DFT results

Q: What does HSE06 give for a Zn-for-Ag substitution (ZnAg) in AgCu4AuSn2 (Amm2) (substituted fraction x = 1/4)?
A: The DOS within ~0.4 eV of EF is 0.210 states/eV per atom.

Q: What does SCAN+rVV10 give for the (11-20) surface of Mg2Cd3S3Te2 (R3m) (6.4 Å film)?
A: The ionization potential is 5.76 eV.

Q: What does GGA-PBEsol give for a (101)-oriented film of Ir3Si (~11 Å thick, outermost Ir replaced by Pt)?
A: The vacuum work function is 5.26 eV.

Task: estimate the GGA-PBEsol result for CrIr2(001) (Cmcm) (4.2 Å thin film).
Answer: γ_surf 2.83 J/m²

Task: estimate the HSE06 result for MgY3Rh8 (Cm).
Answer: DOS within ~0.4 eV of EF 0.546 states/eV per atom

Task: estimate the r²SCAN result for a Cu-for-Mo substitution (CuMo) in beta-MoSi2 (P6_222) (substituted fraction x = 1/9).
Answer: a 4.603 Å, c 6.538 Å, average distance from the dopant site to its 10 nearest neighbors 2.619 Å and relative variation of the volume per atom 0.538 %

Q: What does GGA-PBEsol give for a neutral P vacancy (next to 3 Ag, 1 Cd and 3 La) in LaAgCdP2 (P3m1) (45-atom cell, from the pure elements)?
A: The ΔEf is 2.51 eV.

Task: estimate the r²SCAN+rVV10 result for a neutral Ti-on-Te antisite (TiTe) (next to 2 Ni and 2 Ti) in TiNi2Te3 (P2_1/m) (24-atom host supercell).
Answer: mean outward NN displacement Δr around the defect -0.051 Å and maximum change in position of a host atom 0.534 Å

Task: estimate the CHGNet 0.3.0 (machine-learned potential) result for TaMn2Ge(110) (Fm-3m) (10.4 Å thin film).
Answer: γ_surf 1.15 J/m²

Q: What does PET-OMat-S (machine-learned potential) give for ordered Y2NiSi0.5Ge1.5 (Cm)?
A: The mean atomic volume is 19.7 Å³/atom.

Task: estimate the GGA-PBEsol result for ZnCd5Se3TeS2 (Pm).
Answer: calculated density 5.444 g/cm³, mean NN distance 2.534 Å, a 7.337 Å, unit cell dimension b 4.239 Å, c 10.36 Å and lattice angle β of the conventional cell 90.02 deg

Q: What does mBEEF give for ZrNbSb(001) (I4/mmm) (7.4 Å thin film) (remark: doubtful: it includes the strain energy of another functional's geometry)?
A: The γ_surf is 0.93 J/m².

Task: estimate the MACE-MPA-0 (machine-learned potential) result for EuRhAl4SiGe (I4/mmm).
Answer: K0 79 GPa

Q: What does r²SCAN give for KCeSe4 (P4/nbm)?
A: The net spin moment is 0.17 μ_B/atom.

Task: estimate the MACE-MPA-0 (machine-learned potential) result for LaYMo2O8 (I-4m2).
Answer: mean atomic volume 15.9 Å³/atom

Task: estimate the r²SCAN result for a neutral Ru interstitial (Ru_i) in YRuSi (P4/nmm) (24-atom host supercell).
Answer: DOS within ~0.4 eV of EF 0.573 states/eV per atom

Q: What does HSE06 give for Pd5Al2(001) (C2/c) (10.7 Å thin film)?
A: The vacuum work function is 4.52 eV.

Task: estimate the HISS result for NiTeO4(110) (Imma) (8.5 Å thin film) (remark: not the ground state).
Answer: electron affinity 5.17 eV

Q: What does HSE12 give for Ag4Al5(100) (P-1) (16.1 Å thin film)?
A: The DOS within ~0.2 eV of EF is 0.212 states/eV per atom.

Q: What does optPBE-vdW give for a sheet of HfSn2S3Se3 (R3) (1 layer) (remark: doubtful)?
A: The ionization potential is 6.22 eV.

Task: estimate the r²SCAN result for a Cd-for-Al substitution (CdAl) in Fr2AlSb2 (C2/c) (substituted fraction x = 1/6).
Answer: substitution energy E_sub 0.86 eV

Q: What does mBEEF give for SrCa2Ir(001) (Cmcm) (4.6 Å thin film)?
A: The vacuum work function is 2.76 eV.

Task: estimate the GGA-PBEsol result for ZrPd2O6 (P-31m).
Answer: calculated widest gap in the density of states around EF 1.188 eV and calculated E_LUMO − E_HOMO 1.188 eV

Task: estimate the GGA-PBEsol result for a Co-for-Pt substitution (CoPt) in PtNi3GeSi3 (R3) (substituted fraction x = 1/4).
Answer: substitution energy E_sub -0.68 eV

Q: What does GW (G0W0@PBE) give for Sn4SbAs3S2Te8 (Cm)?
A: The calculated Eg is 0.21 eV.

Task: estimate the r²SCAN result for MgZr2 (C2/m).
Answer: a 5.608 Å, unit cell dimension b 3.239 Å, c 7.992 Å, calculated density 4.864 g/cm³, mean NN distance 3.132 Å and lattice angle β of the conventional cell 103.5 deg

Task: estimate the HSE06 result for a Se-for-F substitution (SeF) in Cs2RbGaF6 (Fm-3m) (substituted fraction x = 1/18) (remark: doubtful: it includes the strain energy of another functional's geometry).
Answer: substitution energy E_sub 5.70 eV

Q: What does vdW-DF give for an Au-for-Mg substitution (AuMg) in Rb2MgMnF6 (Fm-3m) (substituted fraction x = 1/4)?
A: The cell spin magnetic moment is 19 Bohr magnetons and the maximum atom-resolved spin moment is 4.629 Bohr magnetons.

Q: What does DD-r²SCANH give for a neutral I interstitial (I_i) in Cs2LiCrI6 (P-3m1) (30-atom host supercell) (remark: doubtful)?
A: The calculated widest gap in the density of states around EF is 1.889 eV.

Q: What does r²SCAN give for a neutral vacancy on the Te sublattice (VTe) (site 5 of 8) in ordered Cd0.375Hg0.625Te (Cm) (32-atom host supercell)?
A: The mean outward NN displacement Δr around the defect is -0.265 Å and the maximum change in position of a host atom is 2.380 Å.

Q: What does LDA give for ZnPbAsSb (I2_12_12_1)?
A: The DOS within ~0.4 eV of EF is 0.173 states/eV per atom.

Q: What does PBEsol+U give for CaMnF6(001) (Fm-3m) (12.1 Å thin film)?
A: The electron affinity is 5.88 eV.